First-principles data

Task: estimate the r²SCAN result for MgIn5Sn2 in Pbam.
Answer: R(450 nm) 88 %, R(550 nm) 87 %, R(633 nm) 88 % and R(650 nm) 88 %

Q: What does r2SCAN+rVV10 give for Pa2InSb3 in P-4m2?
A: The R(450 nm) is 50 %, the R(550 nm) is 49 %, the R(633 nm) is 56 % and the R(650 nm) is 55 %.

Q: What does r²SCAN give for Ni₈Si₂Sb in C2/m?
A: The R(450 nm) is 47 %, the R(550 nm) is 52 %, the R(633 nm) is 54 % and the R(650 nm) is 54 %.

Task: estimate the r²SCAN result for Pt₃V₁₂Si in Pmmm.
Answer: R(450 nm) 63 %, R(550 nm) 68 %, R(633 nm) 67 % and R(650 nm) 67 %

Task: estimate the r²SCAN result for ZrFe4P2 in P42/mnm.
Answer: R(450 nm) 51 %, R(550 nm) 50 %, R(633 nm) 51 % and R(650 nm) 52 %

Q: What does r²SCAN give for nickel monoboride (NiB) in P2₁2₁2₁?
A: The R(450 nm) is 47 %, the R(550 nm) is 52 %, the R(633 nm) is 52 % and the R(650 nm) is 53 %.

Q: What does r²SCAN give for SnPd₆Mo in P4/mmm?
A: The R(450 nm) is 62 %, the R(550 nm) is 67 %, the R(633 nm) is 64 % and the R(650 nm) is 63 %.

Q: What does r²SCAN give for GaZn₅Ni₄ in C2/m?
A: The R(450 nm) is 42 %, the R(550 nm) is 56 %, the R(633 nm) is 64 % and the R(650 nm) is 65 %.

Task: estimate the r²SCAN result for Hf₂CaP₃ in P3̄m1.
Answer: R(450 nm) 39 %, R(550 nm) 32 %, R(633 nm) 25 % and R(650 nm) 25 %

Q: What does r²SCAN give for Au3AlSn in C2/m?
A: The R(450 nm) is 66 %, the R(550 nm) is 73 %, the R(633 nm) is 75 % and the R(650 nm) is 76 %.

Q: What does r²SCAN give for Al₄PdIr in C2/m?
A: The R(450 nm) is 46 %, the R(550 nm) is 48 %, the R(633 nm) is 48 % and the R(650 nm) is 48 %.

Task: estimate the r2SCAN+rVV10 result for AgSe₂ in C2/m.
Answer: R(450 nm) 26 %, R(550 nm) 31 %, R(633 nm) 44 % and R(650 nm) 45 %

Q: What does r²SCAN give for Ba2MgAg2 in P4/mbm?
A: The R(450 nm) is 49 %, the R(550 nm) is 52 %, the R(633 nm) is 65 % and the R(650 nm) is 65 %.

Task: estimate the r²SCAN result for Hf2AsPS2 in Imm2.
Answer: R(450 nm) 42 %, R(550 nm) 40 %, R(633 nm) 35 % and R(650 nm) 34 %

Q: What does r²SCAN give for AlPd₇Ge₂ in I4/mmm?
A: The R(450 nm) is 54 %, the R(550 nm) is 61 %, the R(633 nm) is 63 % and the R(650 nm) is 63 %.

Q: What does r²SCAN give for InZn₃Ca in Cmme?
A: The R(450 nm) is 50 %, the R(550 nm) is 61 %, the R(633 nm) is 62 % and the R(650 nm) is 64 %.

Q: What does r²SCAN give for CuCaGe in P6₃/mmc?
A: The R(450 nm) is 56 %, the R(550 nm) is 60 %, the R(633 nm) is 48 % and the R(650 nm) is 48 %.

Task: estimate the r²SCAN result for Ga₄ZnCu₃Y₂ in P4̄m2.
Answer: R(450 nm) 47 %, R(550 nm) 47 %, R(633 nm) 54 % and R(650 nm) 59 %

Task: estimate the r²SCAN result for Ni3B in P21/m.
Answer: R(450 nm) 46 %, R(550 nm) 55 %, R(633 nm) 64 % and R(650 nm) 64 %

Q: What does r²SCAN give for CrB-type HfAl in Cmcm?
A: The R(450 nm) is 46 %, the R(550 nm) is 48 %, the R(633 nm) is 49 % and the R(650 nm) is 50 %.

Task: estimate the r²SCAN result for InNbPd₂ in P4/mmm.
Answer: R(450 nm) 46 %, R(550 nm) 47 %, R(633 nm) 57 % and R(650 nm) 58 %

Q: What does r²SCAN give for Zn₄Cu₄La₃ in Immm?
A: The R(450 nm) is 57 %, the R(550 nm) is 61 %, the R(633 nm) is 64 % and the R(650 nm) is 65 %.

Q: What does r²SCAN give for Zn₄RhNi in C2/m?
A: The R(450 nm) is 44 %, the R(550 nm) is 55 %, the R(633 nm) is 59 % and the R(650 nm) is 60 %.

Q: What does r²SCAN give for ZnRh₂YCa in Imm2?
A: The R(450 nm) is 44 %, the R(550 nm) is 49 %, the R(633 nm) is 51 % and the R(650 nm) is 52 %.